DFT results

Task: estimate the PET-OMat-S (machine-learned potential) result for In3GaAlN5 (R3m).
Answer: volume 14.1 Å³/atom

Task: estimate the r2SCAN result for Sc<sub>2</sub>TaNbO<sub>8</sub> (P2).
Answer: volume 11.7 Å³/atom

Q: What does MACE-MPA-0 (machine-learned potential) give for TiRu6Ge3Si3 (P3m1)?
A: The volume is 14.9 Å³/atom.

Q: What does PBE+D3(BJ) give for W<sub>4</sub>S<sub>7</sub>Se (Pm) (+1% axial strain in the [010] direction)?
A: The volume is 17.8 Å³/atom.